Simulation summary

Q: What does DFT-LDA give for Mg₂NiN₂ [Fmmm] (remark: doubtful: it includes the strain energy of another functional's geometry)?
A: The formation energy per atom is -0.6 eV/atom.

Q: What does r²SCAN give for Ir₆Zn₃ZrAl₂ [Immm] ((100)-plane biaxial strain: -1.5%)?
A: The volume is 14 Å³ per atom.

Task: estimate the TM result for LaCuP [P6₃/mmc] (remark: doubtful: the average over energy may be far from the value at the Fermi level itself, and can even change the other way).
Answer: average DOS within approximately ±0.2 eV of the Fermi level 0.775 states/eV per atom

Q: What does HSE give for Cs₂HfBrI₅ [I4mm]?
A: The calculated direct gap Eg,dir is 3.141 eV.

Q: What does GGA-PBEsol give for Rb₄Se₃S [P3m1]?
A: The electron band mass is 0.55 m_e.

Task: estimate the M06-SX result for Mg₂Zn₃Se₂Te₃ [R3m].
Answer: calculated direct gap Eg,dir 1.960 eV

Q: What does GGA-PBEsol give for YRh₃Sn₂ [P6mm] (remark: without LO-TO splitting)?
A: The highest Γ-point phonon frequency is 250 cm^-1.

Q: What does DFT-LDA give for Sn₂Zn₂S₂TeSe [Pm]?
A: The volume is 24 Å³ per atom.

Q: What does DFT-LDA give for MoSiGe [P3₂12]?
A: The Debye temperature ΘD from the average sound velocity is 576.4 K.

Task: estimate the HSE result for Sn3Si6C [Imm2] (at 4 GPa).
Answer: average DOS within approximately ±0.2 eV of the Fermi level 0.087 states/eV per atom

Task: estimate the SevenNet-l3i5 (machine-learned potential) result for Ga₇P₃Bi₃Sb [R3m].
Answer: formation energy per atom -0.1 eV/atom

Task: estimate the GGA-PBEsol result for SrCuBiS3 [Cmcm].
Answer: lowest optical phonon frequency at Γ (imaginary shown as negative) 39.38 cm^-1, orientationally averaged electronic relative permittivity εr,∞ 9.276 and directionally averaged long-wavelength refractive index 3.046

Task: estimate the M06 result for InGaAl₂P₂Sb₂ [P2] ((001)-plane biaxial strain: +2.4%).
Answer: calculated VBM–CBM gap 1.2 eV

Task: estimate the HSE result for Cu8Co [I4/mmm].
Answer: calculated VBM–CBM gap 0.0 eV

Task: estimate the MACE-MPA-0+D3(BJ) (machine-learned potential) result for ScBrI₂ [C2/m] (pressurized to 1.5 GPa) (remark: without LO-TO splitting).
Answer: highest Γ-point phonon frequency 265 cm^-1

Q: What does TM give for Pd2InGaSn2 [P-4m2]?
A: The volume is 21 Å³ per atom.

Q: What does MACE-MPA-0 (machine-learned potential) give for Ba2SeH2 [P-3m1]?
A: The bulk modulus K is 35 GPa.

Task: estimate the MACE-MPA-0 (machine-learned potential) result for Ta₂NiAl₃ [R3̄m].
Answer: volume 15 Å³ per atom

Task: estimate the HSEsol result for K2CaCl4 [C2/m].
Answer: calculated direct gap Eg,dir 6.333 eV

Task: estimate the PET-OMat-S (machine-learned potential) result for PbCdSSe [P6₃mc] (same cell size and shape as HgCdSSe).
Answer: lowest optical phonon frequency at Γ (imaginary shown as negative) -27.59 cm^-1

Q: What does PET-MAD-S 1.6 (machine-learned potential) give for Ga₅P₃As₂ [R3m]?
A: The bulk modulus K is 72 GPa.

Q: What does vdW-DF2 give for Sr₂TiNbO₆ [I4/m] (remark: doubtful: it includes the strain energy of another functional's geometry)?
A: The formation energy per atom is -3.4 eV/atom.

Task: estimate the WC+SOC result for NaLi3Sr2Se4 [Cm].
Answer: calculated direct gap Eg,dir 2.607 eV

Task: estimate the HSE result for Y2Zn6Ga [P-3m1] (remark: doubtful: it includes the strain energy of another functional's geometry).
Answer: formation energy per atom -0.3 eV/atom

Task: estimate the HLE17 result for GaAl₂B₂As₅ [R3m].
Answer: electron band mass 0.10 m_e

Task: estimate the DFT-LDA result for AgCuIn₂Se₂S₂ [P1].
Answer: formation energy per atom -0.5 eV/atom

Task: estimate the HSE result for CsKS [P42/mmc] (remark: without LO-TO splitting).
Answer: highest Γ-point phonon frequency 178 cm^-1

Q: What does DFT-LDA give for BiSeO [I4/mmm]?
A: The calculated direct gap Eg,dir is 0.469 eV.

Task: estimate the PET-OMat-S (machine-learned potential) result for NbRuSi [P-6m2] (+2% biaxial strain in the (10-10) plane).
Answer: lowest optical phonon frequency at Γ (imaginary shown as negative) 113.0 cm^-1

Experiment gives Ag2Al (Mg type (hP2), P63/mmc) a density of 8.12 g/cm³.
Task: estimate the GGA-PBEsol result for Ag₂Al [P6̄2m].
Answer: unit-cell parameter a 7.652 Å, lattice parameter c 2.853 Å, density 8.357 g cm⁻³ and average nearest-neighbor distance ⟨dNN⟩ 2.727 Å

Q: What does GGA-PBEsol give for SnSi₃ [Pmmn]?
A: The volume is 23 Å³ per atom.

Task: estimate the BEEF-vdW result for BaIn₂Te₂Se₂ [C2].
Answer: volume 37 Å³ per atom